DFT results

When a Cd-for-Zn substitution in NiZnAl₄ in No. 97 (1 in every 4 substituted) is calculated with r2SCAN+SOC, the electronic DOS in a window of about ±0.4 eV centered on the Fermi energy is 0.360 states/eV per atom. We ran PBE+D3(BJ) on In₂AlGaSe₂Te₂ in No. 6 and found that its atomic volume is 29 Å³ per atom. We ran LDA on an Y-for-Cd substitution in zincblende CdO (doped with 25% yttrium) and found that its computed largest E_g near the Fermi energy is 0.869 eV and its computed E_LUMO − E_HOMO is 0.000 eV. When undoped CdO (Fm-3m) is measured, the optical gap is 2.2 eV. We ran r2SCAN+D3(BJ) on an ultrathin sheet of VOCl in No. 59 (2 monolayers) and found that its electron affinity (EA) is 5.5 eV. When the Ca₄Sb₂Se(11-20) surface in No. 187 (5.0 Å thick film) is calculated with HSE06, the computed lowest direct bandgap is 1.251 eV. When the PdSeS(010) surface in No. 29 (5.7 Å thick film) is calculated with PBEsol, the mean nearest-neighbour (NN) spacing is 2.268 angstrom, the film thickness measured between the outermost atomic centers is 4.494 angstrom and the minimum interatomic distance is 2.266 angstrom. When a neutral Nb-on-P antisite (next to 2 Nb and 4 Ta) in TaNbP2 in Imm2 (36-atom cell, from the pure elements) is calculated with LAK (remark: doubtful: it includes the strain energy of another functional's geometry), the ΔE_f is 5.4 eV. When the (11-20) surface of GeSiCSn in P3m1 (3.7 Å film) is calculated with rev-vdW-DF2, the electron affinity (EA) is 3.9 eV. When a neutral O vacancy (site 3 of 4) in Bi2TiWO8 in C2 (24-atom cell) is calculated with PBE (remark: doubtful: the result may have an error that comes from the set-up or the analysis), the mean outward displacement of first-shell atoms from the defect site is 0.101 angstrom. When body-centered cubic Li is calculated with LDA, the electronic DOS in a window of about ±0.4 eV centered on the Fermi energy is 0.491 states/eV per atom, the modulus of rigidity (Hill average) is 4.17 GPa, the aggregate Young's modulus Y (VRH) is 11.46 GPa, the C11 is 15.96 GPa, the C12 is 14.92 GPa and the C44 is 11.51 GPa. In experiments on Li (Im-3m), the shear modulus is 4.2 GPa (β (bcc, A2)), the Young's modulus is 11.5 GPa (bcc), the C11 is 13.1 GPa (A2, single crystal, 298 K, adiabatic), the C12 is 11.44 GPa (bcc, single crystal, 298 K) and the C44 is 8.8 GPa (300 K). We ran PBE on the WMo₂Si₆(001) surface in No. 21 (19.7 Å thick film) and found that its E_vac − E_F is 4.2 eV. We ran PBE on the TiPtSi(001) surface in No. 62 (14.8 Å thick film) and found that its E_vac − E_F is 4.2 eV. We ran r2SCAN on a Bi-for-Pt substitution in SnPtS₄ in No. 156 (1 in every 4 substituted) (remark: doubtful: it includes the strain energy of another functional's geometry) and found that its substitution energy E_sub is 1.4 eV. When the PbTi₃(0001) surface in No. 194 (9.4 Å thick film) is calculated with LDA, the mean nearest-neighbour (NN) spacing is 2.750 angstrom, the film thickness measured between the outermost atomic centers is 7.765 angstrom and the minimum interatomic distance is 2.695 angstrom. We ran PET-OMat-S (machine-learned potential) on the ScYN₂(110) surface in No. 123 (14.1 Å thick film) and found that its surface energy γ is 0.9 J/m². We ran SevenNet-0 (machine-learned potential) on Hf₂NbZr₃Zn₆ in No. 35 and found that its atomic volume is 18 Å³ per atom.